Simulation summary

bare Ru(0001) versus AlN(0001), with NH2 on three in four of the top Al atoms and NH3 on the rest, initial uptake of tricarbonyl(trimethylenemethane)ruthenium after the inhibitor bis(dimethylamino)dimethylsilane (100 Pa; a full layer wherever it stays), precursor at 10 Pa by transition-state theory on r2SCAN+rVV10 (no better than guessing on published processes) (remark: this method missed its lab check on sticking probabilities; first steps on ideal surfaces, not a film's selectivity; this approach missed its lab check on selectivity; uptake on AlN may be too low; uptake on Ru(0001) may be too high) => log10 of the relative uptake rate on Ru(0001) versus AlN at 150 °C 11.3, log10 of the relative uptake rate on Ru(0001) versus AlN at 250 °C 8.9, log10 of the relative uptake rate on Ru(0001) versus AlN at 350 °C 7.2